HSE06 hybrid DFT gives CuInIBr₃ [P1] a calculated minimum direct energy gap of 2.55 eV, a calculated energy gap including spin-orbit interaction of 2.44 eV and a calculated direct band gap with SOC of 2.44 eV. r2SCAN meta-GGA predicts that Sc₂Ni₂Cu [P4/mbm] has a real permittivity ε′ at 633 nm of -5.5 and an imaginary part of the dielectric function at 633 nm of 21.